Simulation summary

compound & symmetry & system & theory & remark & result \\
\hline
silver at a Σ13 (510)[001] symmetrical tilt grain boundary in body-centered cubic molybdenum & - & substitutional at Mo site, 3.95 solute atoms/nm² & r2SCAN + Landauer transport & this method missed its lab check on pure metals' clean boundaries; may not be converged & solute-induced increase in specific grain boundary resistance 0.454 fΩ m²; areal resistance 1.04 fΩ m²; ⟨R⟩, average electron reflection probability 56.3 %; ballistic Landauer conductance per unit area 0.5401 ×10¹⁵ S/m² \\
a-Al₂O₃ with F coverage of 7.2 nm⁻² & - & C atom (bonded to 3 H and Si; one of 3 alike) of intact adsorbed SiHMe3, θ = 0.90 nm⁻² & r2SCAN ΔSCF on r2SCAN+rVV10 geometries & its lab check passed, but had no case like this; one small patch, and a learned potential made the glass; the surface is metastable, as it has a lower form & C 1s BE (vs. E_vac of the adsorbate-free surface, one-point calibration to experiment) 290.32 eV \\
monoclinic IGZO & P2/m & Al(Ga)-V(Zn) pair, ordered-cation model, N↑ − N↓ equivalent to 1 μB at q = +1 and 0 μB at q = 0 & DD-r2SCAN & one charge is never the lowest (negative U) & total mass-weighted distortion ΔQ (+1/0) 3.33 amu^½ Å; maximum ionic displacement between the +1 and 0 charge states 0.29 Å \\
decomposition of adsorbed Ir(CH₂CHCH₂)₃ to adsorbed Ir(CH₂CHCH₂)₂ and CH₂CHCH₂ over the iridium (111) surface with 3.1 preadsorbed CH₂CHCH₂ per square nanometer & - & surface cell area 1.61 nm² & r2SCAN+rVV10//rev-vdW-DF2 & the same calculation in rev-vdW-DF2 missed its lab check on clean surfaces' barriers; any barrier to entering the layer is left out & saddle-point energy with respect to the gaseous reactant -0.65 eV \\
model-3 Si dangling bond (back-bonds: 2 Si, 1 O) near SiO₂ on Si(001) & - & 0.7 Å into the Si from interface 2, total charge 0, reaction: Si-H + H′2 → Si-H′ + HH′ & HSE06 + transition-state theory with a kT/h prefactor & one path at one site in one model; the products have a lower arrangement; this method missed its lab check & log10(k_reverse [s⁻¹]) at 125 °C, incl. ZPE -4.2; log10(k_reverse [s⁻¹]) at 400 °C, incl. ZPE 3.0 \\
MnCl2(10-14) & - & reaction Mn(N2H4)2* + 2 Cl* → Mn vacancy + MnCl2(N2H4)2(g) at a top Mn atom (originally bonded to 5 Cl), 1.58 nm² cell & HSE06-D3(BJ)//r2SCAN+rVV10 & not checked against measurements & E_des(etch product) 3.26 eV \\
otherwise clean (110)-oriented GaP surface & - & reaction Cl* → Cl(g) (desorption of a radical) at a surface Ga atom, with a bare neighbouring P atom, 1.25 nm² surface cell & HSE06-D3(BJ)//r2SCAN+rVV10 & not checked against measurements & energy cost of desorption 2.51 eV \\
(001)-oriented polar orthorhombic Hf₀.₅Zr₀.₅O₂ (space group Pca2_1) between short-circuited oxygen-terminated RuO₂(100) electrodes & - & 8 cation planes thick, ordered alloy, rutile RuO2 strained to fit the film, abrupt single-domain model, polarization counted from cubic fluorite, with 1 O added for each outermost cation at its top interface, polarized toward the top interface & PBEsol on r2SCAN+rVV10 geometries & not checked against measurements; carriers spilled into the film in r2SCAN+rVV10, so barriers and fields reflect a pinned band edge, not the interface & out-of-plane electric field Ez inside the film (negative if antiparallel to P) 8.2 MV/cm \\
amorphous Al₂O₃ film on amorphous InGaZnO₄ & - & added O atom (bonded to 1 O at 1.30 Å and 1 Ga at 1.96 Å with an angle of 104°; 5.5 Å into the amorphous InGaZnO4 from the interface) at interstitial O (charge +1; spin moment 1 μB; 5.5 Å into the amorphous InGaZnO4 from the interface) in a stack & HSE06 & one small model of the interface; includes a wider rearrangement of the stack & oxygen partial atomic charge (IAO scheme, ground state) -0.20 e \\
monoclinic zirconium dioxide & P2₁/c & Al(Zr)-C(O) pair, charge 0, spin 1/2, on the O site with 3 Zr at a mean 2.09 Å, about C1 symmetry, nucleus: Zr with 7 O at 2.03 to 2.34 Å, 3.31 Å from the atom with the most spin & DD-PBE0 on HSE06 geometries & this charge is never the stable one; the isotropic part is numerically unsure by about 3 MHz; the isotropic part lacks core polarization & ⁹¹Zr isotropic hyperfine coupling constant -9.17 MHz \\
transition state in the aqueous oxidation of the Ge-Ge bond of GeH(GeH3)(OH)-GeH3 (a cluster model of germanium) by H2O2 with F⁻ & - & 3 further explicit waters, etchant at 1 mol/L, its parts already together, one-step oxidation; at this point: 2 Ge-O bonds form, Ge-Ge breaks, O-O breaks and 3 H transfers & ωB97M-V/SMD//B3LYP-D4 & - & Wiberg bond order (WBO) of the germanium–germanium bond to the leaving group 0.66; intrinsic atomic orbital (IAO) charge on the Ge center 0.74 e; IAO partial charge of the leaving germanium atom 0.25 e; forming-bond Ge–O Wiberg index 0.53 \\
α-quartz GeO2 & P3121 & S on O's site, charge +1, spin 1/2, about C1 symmetry, nucleus: O with 2 Ge at 1.73 to 1.75 Å, 3.02 Å from the atom with the most spin & r2SCAN on HSE06 geometries & a lower, rearranged state exists & ¹⁷O CQ -6.98 MHz; spin density integrated over the atom's Voronoi cell 0.039 electrons \\
slab model of the orthorhombic Pca21 HfO₂ (001) surface (free-standing, 6 cation layers) & - & P ∥ c, 1×2 supercell of area 52 Å², 2 OH⁻/H⁺ adsorbate pairs on the +/− polar faces, 1 Be on Hf sites plus 1 V_O, dopants in the first cation layer at the − face & r2SCAN+rVV10 & not checked against measurements; includes a lasting rearrangement of the host & mean doping-induced bond-vector change in cation layer 1 from the positive polar face 0.00 Å; mean doping-induced bond-vector change in cation layer 2 from the positive polar face 0.01 Å; mean doping-induced bond-vector change in cation layer 3 from the positive polar face 0.02 Å; mean doping-induced bond-vector change in cation layer 4 from the positive polar face 0.06 Å; mean doping-induced bond-vector change in cation layer 5 from the positive polar face 0.31 Å; mean doping-induced bond-vector change in cation layer 6 from the positive polar face 0.73 Å \\
3C-SiC & F-43m & Br on C's site, charge +1, no free-carrier scattering & HSE06 (partly with r2SCAN force constants) + T-matrix and Boltzmann transport & the same calculation in r2SCAN missed its lab check on dopants that give free carriers; the defect's scattering is probably a little low; may not be converged in the phonon mesh; from a small supercell, whose images affect the defect strongly & defect concentration for a 10% reduction in lattice thermal conductivity at 300 K 1.6e+18 cm⁻³; defect concentration for a 50% reduction in lattice thermal conductivity at 300 K 4.3e+19 cm⁻³ \\
gaseous YF & - & name: yttrium monofluoride & G0W0@ωB97X-D3(BJ)//ωB97X-D3(BJ) & not checked against measurements & electron binding energy of occupied level 1, numbered downward from the highest with degenerate levels taken together 6.5 eV; electron binding energy of occupied level 2, numbered downward from the highest with degenerate levels taken together 14.5 eV; electron binding energy of occupied level 3, numbered downward from the highest with degenerate levels taken together 32.5 eV; electron binding energy of occupied level 4, numbered downward from the highest with degenerate levels taken together 34.5 eV; electron binding energy of occupied level 5, numbered downward from the highest with degenerate levels taken together 36.8 eV \\
β-phase Si₃N₄ (0001) surface functionalized with NH₂ at 6.0 groups/nm² and NH at 6.0 groups/nm² & - & etch step (*N)2(*NH)Sn(NH2) + HF(g) → (*N)2(*NH)SnF + NH3(g) (HF replacing NH2; Sn in place of the reacting Si atom), 1.50 nm² surface cell & transition-state theory on RPBE//r2SCAN+rVV10 & r2SCAN+rVV10 missed its lab check on barriers & log10(r/s⁻¹) for barrier crossing per vacant site from the gas at 1 Torr and 600 °C 3.3; decadic logarithm of the barrier-crossing rate constant in s⁻¹ from the adsorbed state at 25 °C 6.3; decadic logarithm of the barrier-crossing rate constant in s⁻¹ from the adsorbed state at 250 °C 9.0; decadic logarithm of the barrier-crossing rate constant in s⁻¹ from the adsorbed state at 600 °C 10.5 \\
2H-WSe2 & P63/mmc & Cl on Se's site next to O on Se's site, 2H polytype, at the measured lattice, charge 0, Cs symmetry, atom: the defect's Cl, with 3 W and 1 O as neighbours & r2SCAN & - & highest local vibrational mode (LVM) frequency with only this atom allowed to move 278 cm⁻¹; single-atom vibrational frequency along the axis of intermediate stiffness with all other atoms frozen 242 cm⁻¹; single-atom vibrational frequency in the softest direction with all other atoms frozen 152 cm⁻¹ \\
TiSi2 & Cmcm & Li on Ti's site & r2SCAN & - & q_Bader(Li) 0.86 e; local magnetic moment on Li 0 Bohr magnetons; V_rel 0.8 Å^3; shortest Li-Si interatomic distance 2.54 Å; shortest Li-Ti interatomic distance 3.24 Å \\
MeOH adsorbed on diamond(111), with one H on each top C atom & - & intact molecule, surface coverage 1.14 nm^-2 & ωB97M-V//r2SCAN+rVV10 & not checked against measurements & E_ads (negative for stable adsorption) -0.22 eV \\
the reaction 2 Al(CH3)3(g) + 1/2 [NiCl2]2(g) → Ni(s) + 2 Al(CH3)2Cl(g) + 2 CH3(g) & - & - & r2SCAN+rVV10//rev-vdW-DF2 & this method missed its lab check, putting depositions too far uphill & E_elec(products) − E_elec(reactants) 0.26 eV; reaction free energy ΔG(T = 200 °C, pi = 1 bar for each gas) -0.76 eV; reaction free energy ΔG(T = 300 °C, pi = 1 bar for each gas) -0.94 eV; reaction free energy ΔG(T = 400 °C, pi = 1 bar for each gas) -1.12 eV \\
hydroxylated monoclinic HfO2(001), with 7.6 bridging OH per nm², after adding 7.6 HF per nm² & - & one impact of a neutral 25 eV Ar atom, normal-incidence trajectory, lateral offset 1.80 Å from H (0.1 Å above top) and 0.96 Å from F (0.9 Å below top), T = 0 K, evaluated when the force on the projectile is greatest & PBEsol on r2SCAN geometries & not checked against measurements; one trajectory, not a mean & PE vs. resting slab + distant projectile 8.53 eV \\
SiH₂Cl₂ on Si-terminated tetragonal WSi₂(112) with 8.0 preadsorbed Cl atoms per nm² & - & surface cell area 1.24 nm² & optB88-vdW//rev-vdW-DF2 & the same calculation in rev-vdW-DF2 missed its lab check on clean surfaces; the surface itself rearranges; the layer rearranges into a lower form than its reference; the layer has a lower arrangement that the search missed; may include a further rebuilding of the surface & adsorption energy (negative values indicate binding) -0.45 eV; change in adsorbate binding energy from the clean surface (positive = weakened, negative = strengthened) 0.00 eV \\
unsupported 6-cation-layer HfO₂ (-111) slab cleaved from the monoclinic P21/c phase & - & with 2 H2O taken up on each face, doped with 1 Ti for Hf per 44 Å² cell, dopants in the middle layers & r2SCAN+rVV10 & not checked against measurements & mean effective coordination number (ECoN) of Ti 5.6; mean Ti bond distance 2.002 Å; ⟨q_Bader⟩ of Ti 2.34 e; mean bond-vector change far from the dopant atoms 0.01 Å \\
layered hexagonal (held flat) GaN with Mg on 16.7% of the cation sites and Ta on 8.33% of the cation sites & - & stress-free, one quasi-random Ga36Mg8Ta4N48 cell & r2SCAN+rVV10 & - & effective coordination number of nitrogen 4.0; mean bond length around N 1.996 Å \\
the reaction TiCpCl3* + SiH3* → TiCpCl2* + SiH3Cl* on Si/Ti-terminated Ti5Si3(0001) & - & - & harmonic transition-state theory on r2SCAN+rVV10//rev-vdW-DF2 & the same calculation in rev-vdW-DF2 missed its lab check on barriers; run without spin, with rev-vdW-DF2's change with spin added; the program warned about an electronic state; an adsorbate's ring lies on the surface, and has nearly left its metal & base-10 logarithm of the per-site reverse rate constant in s⁻¹ at 300 °C and unit coverages -17.3 \\
V_O–N complex near the a-SiO₂/a-InGaZnO₄ interface, model 2 & - & 2.3 Å into the a-InGaZnO₄ from interface 1 & r2SCAN & one site in one model; shallow levels aren't counted; the defect moves or rebonds away from this site; includes a wider rearrangement of the stack; a more oxidized form may be more stable & preferred charge state for a Fermi level at the valence band top of amorphous InGaZnO₄ 5 e \\
the reaction CH3OH* → CH3O* + H* on Ru(0001) precovered with 1.9 (MeCp) per nm² & - & 1.59 nm² cell & harmonic transition-state theory on optB88-vdW//rev-vdW-DF2 & the same calculation in rev-vdW-DF2 missed its lab check on clean surfaces' barriers; any barrier to entering the layer is left out & log₁₀ of the reaction probability per gas-surface collision at 300 °C, without blocking by the layer -2.0 \\
hexagonal lanthana & - & N(O)-N(O) pair, charge +3, spin 1/2, on the O site with 4 La at a mean 2.39 Å and the O site with 4 La at a mean 2.39 Å, about Ci symmetry, nucleus: La with 6 O at 2.35 to 3.04 Å and 2 N at 2.58 to 2.61 Å, 2.58 Å from the atom with the most spin, mean of 2 alike & r2SCAN on HSE06 geometries & - & spin density integrated over the atom's Voronoi cell 0.041 electrons \\
N2O adsorbed on bare GaN(10-10) & - & coverage 1.01 per nm², intact & r2SCAN+rVV10 & - & surface deformation energy 0.60 eV; molecular deformation energy on adsorption 3.33 eV; interaction energy of adsorbate and substrate frozen in their adsorbed geometries -5.07 eV; nonlocal dispersion contribution to the adsorption energy -0.20 eV; change in zero-point vibrational energy on adsorption 0.03 eV; maximum harmonic frequency of the adsorbate 1433 cm⁻¹ \\
the reaction Al(Me-amd)I* → AlI* + Me-amd* on Al-terminated Ni2Al3(10-11) & - & Me-amd: N,N'-dimethylacetamidinate & RPBE//rev-vdW-DF2 & this method puts whole depositions too far uphill & reaction energy with each species adsorbed separately -0.58 eV \\
interstitial O atom in the vicinity of the a-Al₂O₃/a-InGa₃Zn₂O₈ interface & - & host a-InGa₃Zn₂O₈, depth from interface 1: 0.2 Å, bonded neighbors: 1 O at q = +2, 2 Ga and 2 Zn at q = -2 & TASK & one site in one model; includes a wider rearrangement of the stack; the defect moves or rebonds away from this site; the same calculation in HSE06 missed its lab check & effective correlation energy U_eff at charge state +1 0.70 eV \\
bare Re(0001) & - & ordered monolayer of the carboxylic acid C9H18O2 (R-COOH → RCOO* + ½ H2, R = octyl) & r2SCAN+rVV10 on rev-vdW-DF2 geometries & not checked against measurements; a small difference, which magnifies errors & ΔE per added molecule (3.81 → 4.36 molecules/nm², ΔE < 0 favorable) -2.2 eV; ΔE per added molecule (4.36 → 5.08 molecules/nm², ΔE < 0 favorable) -2.0 eV \\